1. a-InGaZnO<sub>4</sub> (cooling rate 270 K/ps), O atom (bonded to 1 In and 3 Zn; 2.56 Å from the defect) at an O vacancy (charge +2; the missing O was bonded to 1 In, 2 Ga and 1 Zn; nearest metals Ga at 2.1 Å, In at 2.2 Å, Ga at 2.3 Å, Zn at 2.4 Å and Ga at 3.6 Å): HSE06 on r²SCAN geometries (remark: such values missed their lab check; a learned potential made the glass) quadrupole coupling C_Q of ¹⁷O 2.19 MHz
2. non-crystalline In–Ga–Zn oxide with [In]:[Ga]:[Zn] = 3:1:2, O atom (bonded to 1 In and 3 Zn at 1.91 to 2.22 Å), defect-free quenched configuration #6: r²SCAN with semicore states (remark: such values missed their lab check; a learned potential made the glass) quadrupole coupling C_Q of ¹⁷O 4.31 MHz
3. non-crystalline In–Ga–Zn oxide with [In]:[Ga]:[Zn] = 5:1:3, O atom (bonded to 3 In and 1 Zn; 2.56 Å from the defect) (the higher in coupling of 2 such) at interstitial H (charge -1; as H on metal; nearest metals In at 1.9 Å, In at 1.9 Å, In at 2.5 Å, In at 2.8 Å and Zn at 3.3 Å): DFT-r2SCAN (remark: such values missed their lab check; a learned potential made the glass; usually not the lowest form at this charge) quadrupole coupling C_Q of ¹⁷O 4.45 MHz, field-gradient asymmetry η 0.55
4. non-crystalline In–Ga–Zn oxide with [In]:[Ga]:[Zn] = 2:1:3, O atom (bonded to 2 In, 1 Ga and 1 Zn at 1.85 to 2.43 Å), defect-free quenched configuration #2: DFT-r2SCAN (remark: such values missed their lab check; a learned potential made the glass) quadrupole coupling C_Q of ¹⁷O 2.46 MHz, field-gradient asymmetry η 0.28
5. a-Ga-Zn-O (cation ratio Ga:Zn = 2:1), O atom (bonded to 2 Ga and 1 Zn at 1.81 to 2.04 Å), defect-free quenched configuration #2: HSE06 on r²SCAN geometries (remark: such values missed their lab check; a learned potential made the glass) quadrupole coupling C_Q of ¹⁷O 4.12 MHz
6. non-crystalline In–Ga–Zn oxide with [In]:[Ga]:[Zn] = 4:2:3, O atom (bonded to 2 In and 2 Ga; 3.05 Å from the defect) at an O vacancy holding two H (charge +2; as one H on metal and a hydroxyl; the missing O was bonded to 3 In and 1 Zn; nearest metals In at 2.0 Å, Zn at 2.1 Å, In at 2.3 Å, In at 2.7 Å and Ga at 3.1 Å): HSE06 on r²SCAN geometries (remark: such values missed their lab check; a learned potential made the glass) quadrupole coupling C_Q of ¹⁷O -2.12 MHz
7. a-In-Zn-O (cation ratio In:Zn = 1:3), O atom (bonded to 1 In and 3 Zn at 2.00 to 2.20 Å), defect-free quenched configuration #2: LAK on r²SCAN geometries (remark: such values missed their lab check; a learned potential made the glass) quadrupole coupling C_Q of ¹⁷O 4.23 MHz
8. a-Ga-Zn-O (cation ratio Ga:Zn = 5:1), O atom (bonded to 3 Ga and 1 Zn; 3.26 Å from the defect) at interstitial H (charge -1; as H on metal; nearest metals Ga at 1.6 Å, Ga at 2.4 Å, Ga at 2.9 Å, Ga at 3.0 Å and Zn at 3.1 Å): HSE06 on r²SCAN geometries (remark: such values missed their lab check; a learned potential made the glass; usually not the lowest form at this charge; the sign means little, as η is near 1) quadrupole coupling C_Q of ¹⁷O 1.30 MHz